Relaxed structures from a DFT study of an O vacancy near the interface of HfO2/SiO2 on Si(001) (model 2)

They can include metastable forms and reference structures, such as a clean host or a free molecule. Learned potentials proposed many of the starting structures, and made any amorphous part.

A periodic cell (H8Hf66O259Si244), relaxed in HSE06:
577
Lattice="10.8885 10.8885 0 -10.8885 10.8885 0 -0.2638 -0.329 39.0348" pbc="T T T"
O -2.935 7.974 0.208
O 7.955 7.975 0.2
O 2.714 8.074 0.276
O -8.207 13.467 0.342
O 2.739 18.955 0.268
O 2.672 13.456 0.364
Si 1.634 6.894 0.611
Si -1.868 9.165 0.564
Si 9.023 9.167 0.553
Si -3.52 12.507 0.645
Si 7.359 12.501 0.634
Si 1.651 17.779 0.593
Si -1.916 3.43 0.73
Si -4.053 6.875 0.68
Si 6.836 6.877 0.669
Si -7.044 9.184 0.742
Si 3.831 9.183 0.742
Si -9.301 12.322 0.732
Si 1.581 12.307 0.74
Si -1.909 14.321 0.736
Si -7.115 14.6 0.763
Si 3.752 14.591 0.807
Si -0.111 18.907 1.736
Si -0.121 8.018 1.756
Si -2.863 5.231 1.913
Si -5.416 13.404 1.851
Si 5.471 13.396 1.859
Si -2.861 16.125 1.908
Si -0.11 2.531 1.961
Si 2.635 5.304 2.045
Si -8.215 10.727 2.035
Si -2.794 10.75 2.046
Si 2.67 10.721 2.048
Si 8.096 10.75 2.038
Si -0.112 13.413 1.967
Si -5.524 8.027 2.085
Si 5.364 8.028 2.075
Si 2.619 16.196 2.066
Si -1.429 6.626 3.204
Si -1.423 17.519 3.194
Si 1.221 3.942 3.33
Si 1.215 9.336 3.267
Si -6.789 12.086 3.303
Si 4.098 12.081 3.311
Si -4.192 14.802 3.316
Si 1.21 14.827 3.342
Si 6.694 14.798 3.321
Si 1.217 20.228 3.254
Si 4.023 6.622 3.396
Si -4.19 9.426 3.398
Si 6.699 9.427 3.39
Si -1.367 12.028 3.389
Si 9.524 12.03 3.382
Si 4.02 17.511 3.403
Si -2.775 7.993 4.629
Si -8.218 13.456 4.626
Si 2.668 13.456 4.631
Si -2.774 18.883 4.622
Si -0.118 5.306 4.673
Si 2.603 8.003 4.657
Si -0.047 10.67 4.732
Si -2.791 13.437 4.656
Si 8.1 13.435 4.655
Si -5.523 16.134 4.723
Si 5.364 16.132 4.726
Si -0.127 16.196 4.676
Si 2.601 18.897 4.656
Si -0.046 21.559 4.723
Si -5.539 10.749 4.759
Si 5.352 10.745 4.76
Si -1.455 3.92 6.029
Si -4.142 6.635 6.015
Si 1.266 6.642 6.03
Si -6.928 9.357 6.044
Si 3.963 9.354 6.045
Si -9.558 12.074 6.009
Si 1.33 12.074 6.014
Si -1.46 14.81 6.032
Si -4.139 17.525 6.011
Si 1.264 17.532 6.028
Si -1.44 20.219 6.049
Si -1.441 9.329 6.055
Si -4.146 12.106 6.058
Si 6.745 12.104 6.057
Si -6.898 14.794 6.061
Si 3.989 14.793 6.064
Si -0.057 2.547 7.354
Si -2.806 5.28 7.396
Si 2.627 5.286 7.396
Si -5.535 7.984 7.369
Si -0.077 7.981 7.415
Si 5.356 7.982 7.369
Si -8.252 10.723 7.418
Si -2.804 10.716 7.397
Si 2.638 10.721 7.418
Si 8.086 10.715 7.396
Si -0.059 13.438 7.356
Si -5.508 13.454 7.418
Si 5.382 13.453 7.417
Si -2.809 16.17 7.398
Si 2.625 16.177 7.395
Si -0.079 18.871 7.412
Si 1.275 3.912 8.741
Si -4.173 9.336 8.734
Si 6.717 9.337 8.734
Si -6.868 12.075 8.746
Si -1.427 12.089 8.73
Si 4.022 12.074 8.746
Si 9.462 12.088 8.729
Si 1.275 14.803 8.741
Si -1.446 6.625 8.759
Si 3.996 6.641 8.762
Si 1.272 9.353 8.771
Si -4.154 14.827 8.782
Si 6.736 14.826 8.781
Si -1.447 17.515 8.759
Si 3.995 17.53 8.762
Si 1.271 20.242 8.77
Si -0.1 5.255 10.107
Si -2.812 7.984 10.111
Si 2.643 8.008 10.145
Si -5.522 10.698 10.089
Si -0.127 10.693 10.103
Si 5.368 10.698 10.089
Si -8.223 13.451 10.079
Si -2.745 13.476 10.117
Si 2.666 13.452 10.077
Si 8.144 13.475 10.117
Si -0.101 16.145 10.108
Si -5.532 16.178 10.136
Si 5.357 16.178 10.133
Si -2.811 18.873 10.112
Si 2.641 18.897 10.145
Si -0.127 21.581 10.104
Si -9.62 12.077 11.362
Si -4.122 12.063 11.379
Si 1.269 12.078 11.36
Si 6.767 12.063 11.38
Si -4.157 6.64 11.496
Si 1.234 6.624 11.452
Si -1.489 9.341 11.503
Si -6.865 9.375 11.503
Si 4.024 9.376 11.502
Si -6.871 14.789 11.48
Si 4.018 14.789 11.479
Si -4.157 17.53 11.496
Si 1.233 17.513 11.453
Si -1.489 20.23 11.505
Si -1.41 3.942 11.557
Si -1.411 14.832 11.557
Si 0.027 2.518 12.81
Si 2.606 5.274 12.785
Si -2.854 10.747 12.836
Si 8.035 10.748 12.838
Si -8.3 10.774 12.757
Si 2.59 10.777 12.756
Si -5.438 13.385 12.756
Si 0.026 13.406 12.809
Si 5.451 13.386 12.757
Si 2.607 16.161 12.785
Si -2.834 5.298 12.922
Si -0.144 7.946 12.852
Si -5.467 8.033 12.87
Si 5.423 8.036 12.87
Si -2.835 16.188 12.921
Si -0.145 18.834 12.854
Si -1.393 1.185 14.112
Si 4.005 6.625 14.092
Si 1.264 9.363 14.082
Si -6.913 12.139 14.081
Si -1.395 12.074 14.11
Si 3.975 12.141 14.083
Si 4.004 17.511 14.095
Si 1.264 20.248 14.086
Si 1.383 3.848 14.228
Si -4.152 14.703 14.23
Si 1.383 14.735 14.228
Si 6.737 14.703 14.232
Si -4.223 9.482 14.313
Si 6.665 9.485 14.316
Si -1.537 6.693 14.353
Si -1.539 17.581 14.354
Si -5.924 15.781 15.307
Si 4.965 15.779 15.31
Si -0.338 4.935 15.38
Si -8.083 8.169 15.37
Si 2.807 8.173 15.363
Si -0.234 10.54 15.427
Si -7.492 13.998 15.419
Si 3.395 13.998 15.424
Si -0.339 15.823 15.377
Si -0.234 21.427 15.43
Si -2.5 2.666 15.543
Si -6.012 10.541 15.535
Si 4.876 10.545 15.54
Si -2.502 13.555 15.541
Si -2.604 8.467 15.69
Si 8.284 8.467 15.692
O -1.454 3.865 15.9
O -7.016 9.296 15.89
O 3.873 9.299 15.89
O -1.455 14.753 15.899
O -1.352 9.471 15.998
O -1.353 20.359 16.001
O 2.082 7.483 16.643
H -10.47 11.173 16.608
H 0.417 11.174 16.606
H 5.272 5.245 16.722
O 0.447 5.357 16.721
H 5.273 16.133 16.724
O 0.449 16.244 16.716
O 2.085 18.368 16.654
O -2.834 12.794 16.943
O 8.061 12.792 16.945
O -5.836 11.285 16.984
O 5.046 11.287 16.99
O -7.097 13.59 16.989
O 3.783 13.588 16.996
O -3.319 8.333 17.176
O 7.569 8.333 17.179
Si 1.189 6.493 17.533
Si 1.188 17.375 17.537
Si -6.243 12.565 17.904
Si 4.646 12.57 17.912
O 0.023 7.367 18.222
O 0.021 18.244 18.229
Si -3.279 12.354 18.44
Si 7.611 12.355 18.442
O -3.31 10.717 18.504
O 7.572 10.718 18.508
O 2.137 5.659 18.552
Si -3.311 9.105 18.609
Si 7.581 9.106 18.612
O -4.806 12.95 18.592
O 6.086 12.958 18.589
O 2.128 16.533 18.558
O -6.985 7.421 19.107
O 3.892 7.457 19.113
O -7.296 12.369 19.149
O 3.607 12.385 19.172
O -2.001 8.605 19.43
O -6.753 9.95 19.416
O 4.18 9.978 19.443
O -1.992 19.506 19.427
O -4.568 8.548 19.5
O 6.332 8.538 19.51
O -2.246 2.038 19.558
Si -0.548 7.905 19.619
O -2.246 12.929 19.553
Si -0.548 18.794 19.622
Si 3.069 6.208 19.734
Si 3.063 17.077 19.74
Si -6.137 8.544 19.896
Si 4.765 8.557 19.911
Si -7.267 11.214 20.248
O 4.17 5.187 20.283
O 0.566 8.781 20.322
Si 3.634 11.23 20.271
O 4.154 16.047 20.295
O 0.567 19.671 20.322
O -0.421 3.806 20.592
O -0.933 6.599 20.569
O -0.424 14.702 20.587
O -0.94 17.496 20.581
Si -1.246 2.404 20.818
O -4.127 5.804 20.79
Si -1.247 13.299 20.814
O -4.12 16.702 20.808
O 2.016 6.586 20.936
O 2.01 17.469 20.939
O -0.167 1.155 21.003
O -8.675 10.783 20.972
O 2.213 10.782 20.959
O -0.169 12.049 21.003
Si -5.484 16.017 21.323
Si 5.405 16.002 21.317
O -6.63 8.377 21.45
O 4.27 8.383 21.463
O -6.31 11.56 21.488
O 4.554 11.569 21.543
Hf -2.637 6.713 21.702
O -3.902 10.468 21.727
O -5.339 14.467 21.703
O 5.564 14.457 21.711
Hf -2.636 17.611 21.725
Hf 0.238 5.253 21.841
Hf 1.944 8.523 21.753
O 6.956 10.465 21.754
Hf 0.238 16.145 21.842
Hf 1.937 19.413 21.759
Si -9.889 11.446 21.938
Si 1.002 11.446 21.93
O -2.111 2.455 22.196
O -2.116 13.354 22.189
O -1.781 8.639 22.251
O -1.791 19.54 22.26
Si -5.192 11.108 22.518
Si 5.682 11.115 22.562
O -4.059 7.966 22.664
O 6.831 7.971 22.703
Si -3.177 9.364 22.681
Si 7.705 9.376 22.705
O -10.225 10.036 22.719
O 0.669 10.035 22.712
O -1.697 5.459 22.815
O -5.814 5.762 22.826
O 5.074 5.771 22.833
O -1.692 16.348 22.826
O 1.637 1.605 22.939
O 1.645 12.49 22.931
O 0.574 7.385 23.004
O 0.563 18.28 23.014
O -0.013 3.742 23.097
O -0.007 14.621 23.085
O 2.024 5.042 23.154
O 2.018 15.936 23.166
O -4.806 12.381 23.454
O 6.085 12.387 23.49
Hf -5.966 7.718 23.643
O -7.965 8.203 23.551
O 2.929 8.203 23.553
Hf -5.492 14.4 23.638
Hf 5.4 14.415 23.649
Hf 4.924 7.718 23.667
O -5.477 9.993 23.693
O 5.41 10.004 23.751
Hf -1.778 3.338 23.939
Hf -1.775 14.237 23.931
Hf 1.612 3.208 24.144
Hf -0.519 8.888 24.07
O -2.728 10.083 24.057
O 8.173 10.108 24.067
Hf 1.618 14.093 24.135
Hf -0.538 19.785 24.082
O -3.691 3.991 24.296
O -7.22 13.684 24.326
O 3.672 13.675 24.321
O -3.7 14.882 24.285
Hf 1.957 6.582 24.497
Hf 1.941 17.478 24.504
O -1.934 7.755 25.021
O -1.953 18.657 25.048
O -0.14 2.429 25.229
O 3.826 6.551 25.196
Hf -4.192 11.262 25.219
O -0.127 13.32 25.227
O 3.811 17.444 25.192
O -4.741 7.494 25.305
Hf 6.697 11.269 25.259
O -2.623 12.756 25.271
O 8.257 12.751 25.291
O 0.658 5.243 25.393
O 6.138 7.525 25.358
O 0.623 16.156 25.393
O 0.093 10.282 25.452
O 0.083 21.17 25.459
O 0.66 7.853 25.632
O 0.639 18.745 25.654
O -1.789 4.499 25.934
O -5.687 15.225 25.893
O 5.207 15.229 25.868
O -1.796 15.385 25.922
O -5.066 12.82 26.118
O 2.048 14.274 26.146
O 2.041 3.327 26.161
Hf -0.913 6.357 26.152
O 5.824 12.825 26.156
Hf -0.938 17.254 26.166
Hf -1.088 0.846 26.305
Hf -1.087 11.735 26.297
Hf -3.725 3.59 26.412
O -5.163 10.009 26.445
Hf -6.987 13.552 26.436
Hf 3.892 13.553 26.429
Hf -3.723 14.477 26.391
Hf -3.414 8.542 26.486
O -2.672 10.472 26.532
Hf 7.455 8.55 26.557
O 5.757 10.039 26.559
O 8.219 10.468 26.559
Hf -5.737 6.25 26.763
Hf 5.162 6.255 26.788
Hf 0.225 3.715 27.046
Hf 0.219 14.615 27.031
Hf -9.693 9.462 27.206
Hf 1.246 9.509 27.184
O -7.596 11.751 27.192
O 3.218 11.779 27.157
O -7.821 8.719 27.307
O 3.104 8.709 27.315
O -4.053 5.221 27.54
O -1.957 7.527 27.516
O -4.021 16.121 27.518
O -1.955 18.448 27.556
O -1.172 2.34 27.695
O -1.176 13.232 27.686
O 0.012 0.058 27.916
O -0.163 5.567 27.894
O -4.677 7.751 27.863
O 0.034 10.958 27.905
O -0.201 16.451 27.903
O 6.181 7.785 27.952
Hf -6.386 10.053 28.128
O 3.771 6.069 28.217
Hf 4.531 9.986 28.221
O 3.798 16.985 28.242
O -3.68 13.661 28.29
O 7.234 13.685 28.32
O -7.063 14.226 28.342
O 3.838 14.251 28.334
O 1.096 2.672 28.535
O 0.735 8.087 28.488
O 1.097 13.581 28.521
O 0.723 18.939 28.528
O -4.445 10.054 29.098
Hf 2.8 12.583 29.121
Hf 2.684 7.56 29.218
O -8.577 10.231 29.191
O 2.362 10.258 29.162
Hf -8.094 12.563 29.159
Hf 2.711 18.492 29.25
Hf -0.977 7.137 29.317
O 4.651 11.724 29.262
Hf -1.001 18.001 29.346
O 6.455 10.014 29.399
O -6.268 11.693 29.355
Hf -0.448 1.374 29.468
Hf -3.727 4.488 29.536
Hf -0.436 12.276 29.455
Hf -3.739 15.339 29.515
O -2.306 11.604 29.618
O 8.563 11.612 29.617
Hf -4.302 12.128 29.557
Hf 6.587 12.165 29.592
O 4.36 8.508 29.71
O -6.49 8.564 29.66
O -2.028 5.456 29.773
O -2.048 16.322 29.775
O 5.841 5.904 29.935
Hf -4.537 8.075 29.915
Hf 4.068 4.621 29.983
O -5.005 5.977 29.993
Hf 4.086 15.529 29.996
Hf 6.307 8.003 30.08
O -2.395 8.382 30.107
O -2.474 19.185 30.236
O -5.237 14.017 30.258
O 5.663 14.041 30.276
O 2.634 5.911 30.462
O -9.514 12.108 30.533
O 1.398 12.121 30.507
O 2.688 16.838 30.507
O 2.891 3.119 30.826
O -0.428 10.427 30.801
O 10.414 10.391 30.791
O 2.887 14.039 30.803
O -0.435 2.863 31.047
O -0.167 6.452 31.019
O 1.826 8.205 31.017
O -0.437 13.719 31.05
O -0.17 17.301 31.018
O 1.843 19.087 31.053
Hf -9.337 10.164 31.199
Hf 1.596 10.177 31.165
Hf -2.407 10.281 31.244
Hf 8.405 10.25 31.219
O -3.044 3.8 31.378
O -3.059 14.668 31.364
O -3.884 11.966 31.494
O 6.986 11.96 31.528
Hf -1.194 4.73 31.584
Hf -1.208 15.581 31.579
O -4.161 9.179 31.683
Hf 1.341 2.697 32.031
O 3.361 10.455 31.962
Hf 1.359 13.575 32.022
O -7.581 10.426 32.051
O -5.957 15.608 32.089
O 4.932 15.569 32.147
Hf 1.583 6.534 32.229
O 5.681 7.428 32.225
Hf 1.557 17.387 32.239
Hf -4.757 13.728 32.309
Hf 6.152 13.744 32.344
O 0.834 4.589 32.477
O 0.801 15.443 32.474
O -5.494 7.364 32.574
Si 6.415 8.867 32.847
O -9.814 11.617 32.938
O 1.122 11.59 32.919
O -6.163 12.453 32.922
O 4.701 12.496 32.887
Si 4.886 6.106 32.96
Si -6.145 5.962 33.15
Si -4.741 8.699 33.129
O 3.357 6.509 33.158
O -2.076 10.329 33.217
O 8.822 10.359 33.185
Si 4.211 11.004 33.208
O -1.884 5.377 33.297
Si -6.736 11.003 33.287
O -1.873 16.241 33.289
O 3.184 17.105 33.349
O 5.33 9.878 33.548
O 0.613 7.562 33.607
O 0.608 18.486 33.577
O -5.671 9.861 33.747
O 7.428 8.43 34.08
O -4.336 14.293 34.136
O -3.52 8.418 34.161
O 6.582 14.195 34.205
O 5.74 5.912 34.307
O 1.577 2.616 34.396
Si -9.247 11.807 34.441
Si 1.702 11.771 34.421
O 1.598 13.471 34.385
O -5.279 5.736 34.483
O 3.184 11.17 34.501
Si -2.367 9.518 34.585
Si 8.555 9.528 34.556
O -7.764 11.226 34.56
Si -1.648 5.147 34.863
Si -1.63 16.033 34.857
O -0.693 3.825 35.013
O -0.687 14.7 35.023
Si 0.03 7.639 35.093
Si -4.484 15.553 35.107
Si 0.054 18.535 35.074
Si -4.486 4.532 35.214
O -0.987 8.896 35.182
O -0.956 19.799 35.173
Si 0.802 3.574 35.542
O -0.861 6.367 35.534
Si 0.815 14.431 35.53
O -0.833 17.257 35.508
O -3.012 4.981 35.699
O 0.82 11.249 35.656
O -10.147 11.291 35.66
O -3.01 15.901 35.674
O 1.633 4.914 35.777
O -2.998 10.366 35.831
O 7.917 10.371 35.809
O 1.643 15.768 35.772
O 1.305 7.556 36.126
O 1.344 18.421 36.09
O -5.465 15.303 36.36
O 5.494 15.141 36.516
Si 1.933 17.048 36.742
Si 1.898 6.186 36.773
O 0.721 2.671 36.877
O 0.746 13.523 36.861
O 3.549 17.056 36.94
Si 0.219 1.133 37.016
O 3.506 6.222 36.99
Si 0.26 11.982 36.999
O -1.378 1.073 37.109
O -1.339 11.922 37.07
Si -2.529 10.844 37.297
Si 8.345 10.846 37.288
Si 4.674 5.223 37.525
Si 4.688 16.068 37.558
O 7.119 11.542 38.117
O -3.741 11.562 38.125
O 1.109 5.894 38.172
O -1.898 9.624 38.183
O 8.986 9.628 38.171
O 1.149 16.781 38.152
O 0.866 11.33 38.338
O -10.038 11.353 38.335
H -1.803 3.498 38.384
O 3.999 4.078 38.426
O -5.132 6.057 38.394
O 5.761 6.057 38.381
H -1.792 14.368 38.385
O 3.949 14.995 38.487
H -6.677 9.446 38.568
H 4.189 9.446 38.564
